First-principles data

CuZr (space group Pm-3m) by r2SCAN (remark: doubtful: it includes the strain energy of another functional's geometry) => energy relative to the Cm phase 43.56 meV per atom
Au2SnBi (space group Pmmn) by PET-OMat-S (machine-learned potential) => energy relative to the Cm phase -12.26 meV per atom
SrSnSe2 (space group Pmc21) by LDA (remark: doubtful: it includes the strain energy of another functional's geometry) => energy relative to the Cm phase 8.16 meV per atom
SrRh2SiGe (space group I4mm) by WC (remark: doubtful: it includes the strain energy of another functional's geometry) => energy relative to the Cm phase -5.13 meV per atom
ordered KTa0.5Nb0.5O3 (space group P4/mmm) by r2SCAN => energy relative to the Cm phase 3.60 meV per atom
Zn2SSe (space group R3m) by PBEsol+D3 (remark: doubtful: it includes the strain energy of another functional's geometry) => energy relative to the Cm phase 3.40 meV per atom